{"formula": "orthorhombic Cr2NbVO8", "sg": "Imm2, No. 44", "xc": "r2SCAN+U", "largest atom-resolved magnetic moment [μ_B]": 2.37, "net magnetization [T]": 0.56, "energy gain of the FM state over the most stable alternative spin configuration [meV per magnetic atom]": 2}
{"formula": "monoclinic Fe2ClF5", "sg": "C2, No. 5", "xc": "r2SCAN+U", "largest atom-resolved magnetic moment [μ_B]": 4.02, "net magnetization [T]": 0.00, "energy gain of the FM state over the most stable alternative spin configuration [meV per magnetic atom]": -121}
{"formula": "mcbirneyite (copper(II) orthovanadate)", "xc": "DFT (r2SCAN)", "largest atom-resolved magnetic moment [μ_B]": 0.67}
{"formula": "tetragonal UCo2Ge2", "sg": "I4/mmm, No. 139", "xc": "DFT (r2SCAN)", "largest atom-resolved magnetic moment [μ_B]": 2.30, "net magnetization [T]": 0.04, "absolute spin polarisation at the Fermi level [%]": 11, "energy gain of the FM state over the most stable alternative spin configuration [meV per magnetic atom]": -69}